Calculations on Ir2 Ta1 Ti5 (space group P-4m2, #115) with MS-PBEl yield a density of states N(E) averaged over approximately E_F ± 0.4 eV of 1.123 states/eV per atom.
With DFT (PBEsol), we obtain for a substitutional Pd impurity at the Ru site (Pd_Ru) (site 1 of 5) in Ir1 Ru4 (space group P-6m2, #187) (doped with 4.17% palladium) a density of states N(E) averaged over approximately E_F ± 0.4 eV of 0.836 states/eV per atom.
With DFT (PBEsol), we obtain for a substitutional Sr impurity at the La site (Sr_La) (13-fold site) in La4 Mg3 Y1 (space group P4/mmm, #123) (site fraction 1/16) a density of states N(E) averaged over approximately E_F ± 0.4 eV of 1.190 states/eV per atom.
With DFT (PBEsol), we obtain for Pd12 Sr1 (space group Immm, #71) (remark: doubtful: it relaxed to a cell whose proportions differ from the given one's by over 8%) a density of states N(E) averaged over approximately E_F ± 0.4 eV of 1.355 states/eV per atom.
Calculations on Co3 Fe3 Ni1 (space group Fmm2, #42) with r2SCAN meta-GGA yield a density of states N(E) averaged over approximately E_F ± 0.4 eV of 0.708 states/eV per atom, a near-E_F spin polarization of -61.65 % and a maximum atom-resolved spin moment of 2.915 μB.
With DFT (PBEsol), we obtain for a substitutional Mg impurity at the Ti site (Mg_Ti) (12-fold site) in Se4 Ti5 (space group I4/m, #87) (site fraction 1/15) a density of states N(E) averaged over approximately E_F ± 0.4 eV of 0.718 states/eV per atom.
Calculations on a substitutional W impurity at the Sc site (W_Sc) in Nb1 Sc2 Si2 (space group P4/mbm, #127) (site fraction 1/12) with r2SCAN meta-GGA yield a density of states N(E) averaged over approximately E_F ± 0.4 eV of 0.681 states/eV per atom.
Calculations on Au16 Fe2 Ti9 (space group C2/m, #12) (dopants on mutually distant sites) with HSE06 hybrid DFT yield a density of states N(E) averaged over approximately E_F ± 0.4 eV of 0.278 states/eV per atom.
With HSE12s, we obtain for Pt3 Rh8 (space group C2/m, #12) a density of states N(E) averaged over approximately E_F ± 0.4 eV of 1.036 states/eV per atom.
With r2SCAN meta-GGA, we obtain for neutral H in an interstitial position (H_i) in C1 La5 Se4 (space group I4, #79) (supercell of 40 atoms) a density of states N(E) averaged over approximately E_F ± 0.4 eV of 0.463 states/eV per atom.
Calculations on Au4 Ni5 (space group I4/mmm, #139) with DFT (PBEsol) (remark: doubtful) yield a density of states N(E) averaged over approximately E_F ± 0.4 eV of 1.515 states/eV per atom.
Calculations on Al11 Cu6 Ga1 Ir6 (space group Cm, #8) (dopants on mutually distant sites) with r2SCAN+D3(BJ)-ATM yield a density of states N(E) averaged over approximately E_F ± 0.4 eV of 0.089 states/eV per atom.